Calculated properties

At the r2SCAN+rVV10 level, NaBaGaSe3 (Pnma) shows a b-axis electron effective mass of 0.47 mₑ, an electron effective mass along c of 0.65 mₑ and an electron effective mass along a of 0.84 mₑ.
At the r2SCAN+rVV10 level, WMoSe$_2$S$_2$ (No. 187) shows an effective mass of conduction electrons within the a–b plane of 0.43 mₑ.
According to DFT-r2SCAN, HfO₇Si₂Sr (P2₁/c) has an effective mass m$_n$* for electrons 15° away from [101] of 0.47 mₑ, a conduction-band effective mass along the [10$\bar{1}$] axis of 0.49 mₑ and a b-axis electron effective mass of 0.51 mₑ.
At the r2SCAN+rVV10 level, ZnSb2O3Cl2 (Pnma) shows an electron effective mass along c of 0.83 mₑ, a b-axis electron effective mass of 1.7 mₑ and an electron effective mass along a of 2.3 mₑ.